With HSE06 on r2SCAN geometries, we obtain for a Ga atom (bonded to 4 O and 1 H; to 4 O without the defect; 1.95 Å from the defect) at an O vacancy holding one H (charge -1; as H on metal; the missing O was bonded to 3 In; nearest metals In at 1.9 Å, In at 1.9 Å, In at 2.0 Å, Zn at 2.9 Å and Ga at 3.5 Å) in melt-quenched amorphous InGaZnO4 (quench rate 3 K/ps) (remark: such values missed their lab check; a learned potential made the glass; metals trap two of the electrons, and in HSE06 such forms are almost never as stable as charge +1; includes a lasting rearrangement of the glass) a C_Q (e²qQ/h) of ⁷¹Ga of 6.4 MHz.